DFT results

Crystal, Symmetry, Case, Functional, Remark, Hole effective mass (harmonic mean over directions) [m₀]
PbTiSrBaO₆, #25, ε_biax = +0.8% in the (001) plane, TPSS, doubtful, 1.191